Computed values

compound	space group	case	theory	E_vac − EF [eV]
GaBAs2(11-20) surface	P3m1	film 5.6 angstroms in thickness	DFT-PBE	4.80